Computed values

* short-circuited LaNiO3/PbZr0.5Ti0.5O3/LaNiO3 (001) capacitor with a tetragonal P4mm film and LaO-terminated electrodes, 17 cation planes thick, ending in (Zr,Ti)O2, ordered alloy, cubic perovskite LaNiO3 strained to fit the film, abrupt single-domain model, at the interface that the polarization points away from: r2SCAN+rVV10 (remark: not checked against measurements; the electrode is strained by up to 5.1%) d(outermost film cations–first electrode plane) 2.09 Å, buckling of the first electrode layer 0.07 Å, areal charge density σ of the nearer electrode half from Bader analysis 1.95 e/nm², mean Bader charge on the outermost oxygen atoms of the film -1.33 e, z(outermost O) − z(outermost cations) in the film (z pointing outward) 0.31 Å
* niobium(III) nitride in P-6m2, No. 187, Y_Nb: RPBE on r2SCAN geometries (remark: not checked against measurements) dissolution energy of Y with elemental bulk Y and Nb as reference states 1.23 eV
* adsorbate-free In2O3(111) in the bixbyite structure, O atom (bonded to Mo) of intact adsorbed MoO2Cl2, at a coverage of 0.56/nm²: r2SCAN ΔSCF on r2SCAN+rVV10 geometries (remark: its lab check passed, but had no case like this; at best metastable, as a reacted form is lower; less sure, as electrons probably drifted into a level that the hole pulls down) BE(O 1s) relative to E_vac of the surface prior to adsorption (single-line experimental calibration) 536.58 eV, O 1s BE shift from the substrate signal 1.64 eV, core-hole screening contribution to the O 1s BE shift relative to the substrate signal 0.05 eV
* reaction Al(dmap)I* → AlI* + dmap* on Al/Cu-terminated η2-CuAl(001) (axes b < c < a), dmap: 1-dimethylamino-2-propoxide: harmonic transition-state theory on r2SCAN+rVV10//rev-vdW-DF2 (remark: the same calculation in rev-vdW-DF2 missed its lab check on barriers; DFT didn't follow the whole path) log10(k1/s⁻¹), forward step, T = 200 °C -1.3, log10(k1/s⁻¹), forward step, T = 300 °C 1.1, log10(k1/s⁻¹), forward step, T = 400 °C 2.9, base-10 logarithm of the per-site reverse rate constant in s⁻¹ at 300 °C and unit coverages 6.7